Computed values

## β-ZrF4(100) bearing one additional ZrF4 unit, reaction Zr(Me2amd)2* + 2 F* → ZrF2(Me2amd)2(g) (Me2amd = N,N'-dimethylacetamidinate) at the added Zr atom (originally bonded to 6 F), 1.54 nm² cell
HSE06-D3(BJ)//r2SCAN+rVV10 results
remark: not checked against measurements
desorption energy (E_des) of the etch product: 2.81 eV

## amorphous AlF3, reaction Al(Me2amd)2* + F* → Al vacancy + AlF(Me2amd)2(g) (Me2amd = N,N'-dimethylacetamidinate) at a top Al atom (originally bonded to 5 F), 1.39 nm² cell
r2SCAN+rVV10 results
remark: not checked against measurements; one site of one small amorphous model
desorption energy (E_des) of the etch product: 4.56 eV

## chlorinated (-111)-oriented slab of monoclinic HfO2 with 9.2 × 10¹⁴ chlorine atoms per cm², reaction Hf(N2H4)* + 4 Cl* → Hf vacancy + HfCl4(N2H4)(g) at a top Hf atom (originally bonded to 4 O and 3 Cl), 1.31 nm² cell
ωB97M-V//r2SCAN+rVV10 results
remark: not checked against measurements; includes the strain of a crowded layer; may include a rearrangement of the surface
desorption energy (E_des) of the etch product: 2.41 eV

## HfF4 surface with (100) orientation, reaction HfI2* + 2 F* → Hf vacancy + HfF2I2(g) at a top Hf atom (originally bonded to 6 F), 1.52 nm² cell
r2SCAN+rVV10 results
remark: not checked against measurements; a state may be metastable
desorption energy (E_des) of the etch product: 3.43 eV

## CoCl2 surface with (10-14) orientation, reaction Co(PEt3)2* + 2 Cl* → Co vacancy + CoCl2(PEt3)2(g) at a top Co atom (originally bonded to 5 Cl), 1.49 nm² cell
RPBE//r2SCAN+rVV10 results
remark: not checked against measurements; another spin state is close in energy; crowded by its periodic images
desorption energy (E_des) of the etch product: -0.87 eV

## fluorine-passivated β-Ga2O3(010) with 11.6 fluorine atoms per nm², reaction Ga(acac)3* → Ga vacancy + Ga(acac)3(g) at a top Ga atom (originally bonded to 3 F and 2 O), 1.37 nm² cell
HSE06-D3(BJ)//r2SCAN+rVV10 results
remark: not checked against measurements; a state may be metastable; crowded by its periodic images; the surface is metastable, as it has a lower form
desorption energy (E_des) of the etch product: 4.01 eV

## GaF3(01-12) at its fivefold site, reaction Ga(hfac)3* → Ga vacancy + Ga(hfac)3(g) at a top Ga atom (originally bonded to 5 F), 2.01 nm² cell
HSE06-D3(BJ)//r2SCAN+rVV10 results
remark: not checked against measurements; a state may be metastable; crowded by its periodic images
desorption energy (E_des) of the etch product: 1.75 eV

## fluorinated m-HfO2(-111), F areal density 18.3 × 10¹⁴ cm⁻², reaction Hf* + 4 F* → Hf vacancy + HfF4(g) at a top Hf atom (originally bonded to already come out onto the surface, 6.3 Å from its site, and has 6 F), in a rebuilt form of the surface, 1.31 nm² cell
rev-vdW-DF2//r2SCAN+rVV10 results
remark: not checked against measurements; the surface has many rebuilt forms, and lower ones may exist; the surface is metastable, as it has a lower form
desorption energy (E_des) of the etch product: 2.25 eV